Computed values

[HISS] a Si dangling bond (backed by two Si and one Ge) near the interface of HfO2/SiO2 on Si0.5Ge0.5(001) strained to Si, 0.6 Å into the Si0.5Ge0.5 from interface 4, the lower (001) face of Si0.5Ge0.5 against SiO2, total charge +1, reaction: Si-H + H in a bond of the channel → bare Si + H2 (remark: one path at one site in one model; the same calculation in HSE06 missed its lab check): E(initial) − E(neutral DB) − E(H2, gas) − E(hole at Si0.5Ge0.5 VBM) = 0.04 eV, transition state energy (E_TS) with respect to the isolated neutral DB, gaseous H2 and a hole at the Si0.5Ge0.5 valence band edge = 0.89 eV, energy of the final state with respect to the bare neutral dangling bond, a free H2 molecule and a hole at the Si0.5Ge0.5 valence band maximum = 0.55 eV